Simulation summary

Q: What does WC give for indium copper oxide (InCu3O2) (R-3m, No. 166)?
A: The minimum optical phonon frequency ω_min at the Γ point (imaginary modes negative) is 68.30 cm^-1.

Q: What does PBE+D3(BJ) give for a neutral aluminum vacancy (VAl) in a sheet of aluminum nitride (AlN) (supercell of 32 atoms, under nitrogen-rich conditions) (remark: doubtful: it includes the strain energy of another functional's geometry)?
A: The defect formation energy is 7.79 eV.

Q: What does revTPSS give for Pd4AuAgSn4 intermetallic (Pm, No. 6)?
A: The ΔEf is -0.45 eV atom⁻¹.

Q: What does PBE+U give for an oxygen substitutional on fluorine (O_F) (1-fold site) in a sheet of vanadium fluoride (VF4) (dopant: O, 6.25%)?
A: The computed energy gap between occupied and unoccupied states is 2.411 eV.